Simulation summary

When the protolytic elimination of HCl from GeCl₃OCH₃ + CH₃OH to form GeCl₂(OCH₃)₂ in the gas phase is calculated with ωB97X-D3(BJ), the reacting Ge-Cl bond length in reactant 1 is 2.10 angstrom, the Mayer bond order of the first reactant's reacting germanium–chlorine bond is 1.12, the net charge on the Ge atom in reactant 1 by Hirshfeld partitioning is 0.48 e, the reacting H-O bond distance in reactant 2 is 0.96 angstrom and the Mayer bond index for the H-O bond that reacts in the second reactant is 0.98.